We ran SevenNet-0 (machine-learned potential) on a neutral tellurium vacancy (VTe) (site 1 of 4) in trigonal HfTiTe4 (P-3m1) (36-atom supercell, elemental reference states) (remark: doubtful: it includes the strain energy of another functional's geometry) and found that its E_form is 1.5 eV.